Calculated properties

Task: estimate the r²SCAN+rVV10 result for the band of the torsion of OH bonded to Si (mixed with the C-O stretch of O bonded to Al and C; the lower in wavenumber of 2 such; one mode per cell) at the reacting site after the step O-SiMe3* + AlMe2(OiPr) → O-AlMe(OiPr)* + SiMe4 (earlier: SiMe3(NMe2) binds at O-H and loses NMe2 as HNMe2) on hydroxylated (101) face of α-cristobalite SiO2 with 4.9 OH nm⁻² present as single silanols (supercell cross-section 1.6 nm²) (remark: not checked against measurements; the product may have lower forms).
Answer: infrared intensity (per cell, field normal to the surface) 0.1 km/mol